Computed values

Crystal, Space group, Functional, Result
Cd1 Pb1 Se4 Sn2, No. 10, r²SCAN-L, volume per atom 27.1 Å³/atom
Au2 Ge1 Se4 Zn1, No. 31, GW (G₀W₀@r²SCAN), computed Eg (direct) 1.388 eV